Calculated properties

PET-OMAD-S (machine-learned potential) run on MgSnC2N4 (C2/m, monoclinic) finished: E_form = -0.24 eV per atom
DFT (PBEsol) run on Cd4SSe2Te (Pm, monoclinic) finished: shortest Te–neighbor distance in the first coordination shell = 2.766 Å, largest Te–ligand distance in the first coordination shell = 2.796 Å